Calculated properties

the Mn-Fe-Pt compound MnFe$_2$Pt (I$\bar{4}$m2, #119) was studied in PBEsol+DMFT (remark: not the ground state), where its largest lasting moment of a d shell in the paramagnet equals 1.868 μB, its largest instantaneous moment of a d shell equals 2.701 μB and its mass enhancement of the quasiparticles equals 3.202. Within HSEsol, the Pt-Cu-Al compound Pt$_2$CuAl$_4$ (C2/m, #12) (on the lattice of Ni2CuAl4) is found to have a density of states within about 0.2 eV of the Fermi level of 0.231 states/eV per atom. Within PET-OMAD-S (machine-learned potential), sodium lanthanum titanium oxide (NaLaTi$_2$O$_6$) (P4/mmm, #123) (+2% biaxial strain in the (100) plane, other dimensions held) is found to have an energy relative to the unstrained cell of 11.01 meV/atom and a mean in-plane stress, positive in tension of 7.396 GPa. Within r2SCAN, manganese rhodium arsenide (MnRhAs) (P$\bar{6}$2m, #189) (spins parallel) is found to have a net magnetic moment of 1.28 μB per atom. Within HSE06, the Ta-Ir-Ni compound TaIrNi$_2$ (P4/mmm, #123) is found to have a bulk modulus of 275 GPa. zirconium titanium nickel silicide (ZrTiNi$_2$Si$_2$) (P$\bar{4}$m2, #115) was studied in N12 (remark: without LO-TO splitting), where its highest zone-center phonon frequency equals 387 cm⁻¹. Within MACE-MPA-0 (machine-learned potential), the Co-Ru-Cu compound Co$_3$Ru$_2$Cu$_2$ (C2/m, #12) (remark: without LO-TO splitting) is found to have a highest zone-center phonon frequency of 242 cm⁻¹. Within HSE12, the Pt-Pd-Fe compound Pt$_2$PdFe$_3$ (P3m1, #156) is found to have a net magnetic moment of 1.84 μB per atom.